Calculated properties

YNiGe2 in Cmcm, (001) surface, 4.1 Å film by GGA-PBEsol -> density of states within about 0.2 eV of the Fermi level 0.952 states/eV per atom
monoclinic Rb2ThCl2I4 in C2/m by r²SCAN -> lattice constant a 13.47 Å, lattice constant b 8.590 Å, lattice constant c 6.677 Å